amorphous phase of In-Ga-Zn-O with 1:1:2 cation stoichiometry, Zn atom (neighbours O at 1.83, 1.91 and 2.20 Å; H at 1.65 Å; nearest metal Ga at 2.74 Å; 1.65 Å from the defect) at an O vacancy holding one H (charge +1; as H on metal; the missing O was bonded to 1 In and 3 Zn; nearest metals Zn at 1.8 Å, In at 2.1 Å, Zn at 2.3 Å, Zn at 2.5 Å and Zn at 3.6 Å) / r2SCAN (remark: not checked against measurements; a learned potential made the glass; without the cell's charged background, about 0.2 eV higher per unit of positive charge; with the core hole its sign may differ) / initial-state Zn 1s binding-energy shift (relative to its element's mean in the defect-free film): 0.74 eV / initial-state Zn 1s binding-energy shift (relative to the same atom without the defect): 0.97 eV